{"compound": "monoclinic Cu2Au4Zn3", "space_group": "C2/m", "method": "r²SCAN", "Re ε_r at 633 nm wavelength": -15, "imaginary part of the dielectric function at 633 nm": 6.7}
{"compound": "NbVMoRu", "space_group": "P4mm", "method": "r²SCAN", "Re ε_r at 633 nm wavelength": -2.2, "imaginary part of the dielectric function at 633 nm": 35}
{"compound": "tetragonal Sr2Rh4PdSb3", "space_group": "P-4m2", "method": "r²SCAN", "Re ε_r at 633 nm wavelength": -1.1, "imaginary part of the dielectric function at 633 nm": 13}
{"compound": "tetragonal ScTiS", "space_group": "P4/nmm", "method": "r²SCAN", "Re ε_r at 633 nm wavelength": 4.8, "imaginary part of the dielectric function at 633 nm": 12}
{"compound": "tetragonal Ta3VMo2", "space_group": "P4/mmm", "method": "r²SCAN", "Re ε_r at 633 nm wavelength": -0.88, "imaginary part of the dielectric function at 633 nm": 18}
{"compound": "Y6Ru2In", "space_group": "Immm", "method": "r²SCAN", "Re ε_r at 633 nm wavelength": 0.78, "imaginary part of the dielectric function at 633 nm": 21}
{"compound": "tetragonal Cu4Au4Ge", "space_group": "I4/mmm", "method": "r²SCAN", "Re ε_r at 633 nm wavelength": -15, "imaginary part of the dielectric function at 633 nm": 11}
{"compound": "YbGa2H2", "space_group": "P-3m1", "method": "r²SCAN", "Re ε_r at 633 nm wavelength": 13, "imaginary part of the dielectric function at 633 nm": 14}
{"compound": "tetragonal Y3Co4B4C3", "space_group": "I4/mmm", "method": "r²SCAN", "Re ε_r at 633 nm wavelength": 0.26, "imaginary part of the dielectric function at 633 nm": 20}
{"compound": "tetragonal TiPd2Ag", "space_group": "P4/mmm", "method": "r²SCAN", "Re ε_r at 633 nm wavelength": 9.0, "imaginary part of the dielectric function at 633 nm": 28}
{"compound": "tetragonal SrRhBN", "space_group": "P4/nmm", "method": "r²SCAN", "Re ε_r at 633 nm wavelength": 2.5, "imaginary part of the dielectric function at 633 nm": 8.5}
{"compound": "La2PtAuAl6", "space_group": "P4mm", "method": "r²SCAN", "Re ε_r at 633 nm wavelength": -4.9, "imaginary part of the dielectric function at 633 nm": 22}
{"compound": "cubic Sc3SnN", "space_group": "Pm-3m", "method": "r²SCAN", "Re ε_r at 633 nm wavelength": -0.14, "imaginary part of the dielectric function at 633 nm": 8.5}
{"compound": "Sc4SiPSe2", "space_group": "P2/m", "method": "r²SCAN", "Re ε_r at 633 nm wavelength": 5.8, "imaginary part of the dielectric function at 633 nm": 13}
{"compound": "Sc3NiPt2In3", "space_group": "P-62m", "method": "r²SCAN", "Re ε_r at 633 nm wavelength": 2.7, "imaginary part of the dielectric function at 633 nm": 26}
{"compound": "SrAgAs", "space_group": "I41md", "method": "r2SCAN+rVV10", "Re ε_r at 633 nm wavelength": 18, "imaginary part of the dielectric function at 633 nm": 12}
{"compound": "hexagonal Yb2Pb", "space_group": "P63/mmc", "method": "r²SCAN", "Re ε_r at 633 nm wavelength": 11, "imaginary part of the dielectric function at 633 nm": 21}
{"compound": "tetragonal SrGa2Sn2", "space_group": "I4/mmm", "method": "r²SCAN", "Re ε_r at 633 nm wavelength": 6.4, "imaginary part of the dielectric function at 633 nm": 30}
{"compound": "tetragonal Cu2PdAsSe4", "space_group": "I-4", "method": "r²SCAN", "Re ε_r at 633 nm wavelength": 4.7, "imaginary part of the dielectric function at 633 nm": 7.2}
{"compound": "cubic FeNiAl2", "space_group": "Fm-3m", "method": "r²SCAN", "Re ε_r at 633 nm wavelength": -7.5, "imaginary part of the dielectric function at 633 nm": 18}
{"compound": "cubic HfCo3B", "space_group": "Pm-3m", "method": "r²SCAN", "Re ε_r at 633 nm wavelength": 8.7, "imaginary part of the dielectric function at 633 nm": 20}
{"compound": "monoclinic Ca5Ag4", "space_group": "C2/m", "method": "r²SCAN", "Re ε_r at 633 nm wavelength": -9.9, "imaginary part of the dielectric function at 633 nm": 8.1}
{"compound": "Sc2IrPdGa4", "space_group": "Amm2", "method": "r²SCAN", "Re ε_r at 633 nm wavelength": -2.3, "imaginary part of the dielectric function at 633 nm": 17}
{"compound": "orthorhombic EuAg", "space_group": "Pnma", "method": "r²SCAN", "Re ε_r at 633 nm wavelength": -7.7, "imaginary part of the dielectric function at 633 nm": 13}
{"compound": "orthorhombic Y5ScRh6", "space_group": "Cmmm", "method": "r²SCAN", "Re ε_r at 633 nm wavelength": -4.6, "imaginary part of the dielectric function at 633 nm": 9.1}
{"compound": "orthorhombic Ti6MoZn5", "space_group": "Cmmm", "method": "r²SCAN", "Re ε_r at 633 nm wavelength": 4.8, "imaginary part of the dielectric function at 633 nm": 24}
{"compound": "orthorhombic MgGa4", "space_group": "Imma", "method": "r²SCAN", "Re ε_r at 633 nm wavelength": -43, "imaginary part of the dielectric function at 633 nm": 25}
{"compound": "orthorhombic MgAg3Zn4", "space_group": "Immm", "method": "r²SCAN", "Re ε_r at 633 nm wavelength": -19, "imaginary part of the dielectric function at 633 nm": 15}
{"compound": "orthorhombic La3Rh4Si4", "space_group": "Immm", "method": "r²SCAN", "Re ε_r at 633 nm wavelength": -0.63, "imaginary part of the dielectric function at 633 nm": 12}
{"compound": "tetragonal Ni5Pt2GaSi2", "space_group": "P4/mbm", "method": "r²SCAN", "Re ε_r at 633 nm wavelength": -4.4, "imaginary part of the dielectric function at 633 nm": 23}
{"compound": "tetragonal Zr4AgAu3", "space_group": "P4mm", "method": "r²SCAN", "Re ε_r at 633 nm wavelength": 11, "imaginary part of the dielectric function at 633 nm": 23}
{"compound": "cubic CaMg7", "space_group": "Fm-3m", "method": "r²SCAN", "Re ε_r at 633 nm wavelength": -21, "imaginary part of the dielectric function at 633 nm": 4.4}